Computed values

[revPBE] Pt3Fe (space group P4/mmm), +3.6% biaxial strain in the (001) plane: net magnetic moment = 0.00 μB/atom; vs expt.: unstrained Pt3Fe (disordered, Fm-3m): saturation moment per atom = 1 μB (disordered by plastic deformation, 24.9 at.% Fe)